Computed values

Compound, Symmetry, System, Method, Remark, Surface energy [J/m²]
GeBrF3, Cmc21, (201) slab, r2SCAN+rVV10, -, 0.10
Zr5Al3C, P63/mcm, (20-21) surface, r²SCAN, -, 1.96
Sr14Nb6O29, P1, (011) slab, r²SCAN, -, 0.86
AgZnGaTe3, Cm, (100) surface, r²SCAN, may be polar, 0.36
AcFeO3, Pm-3m, (110) surface, r2SCAN+U, may be polar, 2.62
AsTeSe3, P21/m, (101) slab, r2SCAN+rVV10, perhaps lowered by a distortion, 0.19
In4PbBi3, I4/mcm, (100) slab, r2SCAN+rVV10, -, 0.48
Ge4SeS3, P-1, (001) surface, r2SCAN+rVV10, -, 0.25
GdScO3, Pnma, (121) surface, r²SCAN, -, 1.34
C15 HfW2, -, (110) slab, r²SCAN, -, 3.33
Sc3CoGa5, Amm2, (131) surface, r²SCAN, -, 1.43
Sr2CuMnO3S, P4/nmm, (101) slab, r²SCAN, -, 0.86
Ca3ZnO4, P63mc, (10-10) surface, r²SCAN, -, 0.81
Hf8ON2, C2/m, (11-1) slab, r²SCAN, -, 2.23
ScAsS, P4/nmm, (101) slab, r2SCAN+rVV10, -, 0.79
Th2Au3Al4Si2, Cmmm, (111) slab, r²SCAN, -, 1.53